Computed values

crystal; case; theory; remark; d_TS(Ge–Cl) of the bond formed in the reaction [angstrom]; d_TS(Mo–H) of the bond formed in the reaction [angstrom]; d_TS(Ge–H) of the bond cleaved in the reaction [angstrom]; d_TS(Mo–Cl) of the bond cleaved in the reaction [angstrom]; lower bound on the imaginary frequency of the transition state [cm-1]; zero-point correction to the activation energy measured from the separated reactants [eV]
Si0.5Ge0.5(100)-(2×1) with the dangling bond of each dimer atom saturated by one H; reaction Ge-H* + MoO2Cl2 → Ge-Cl* + MoHO2Cl, 1.22 nm² supercell; r2SCAN+rVV10; one random arrangement of the alloy; 2.56; 1.79; 1.97; 2.49; 91; 0.00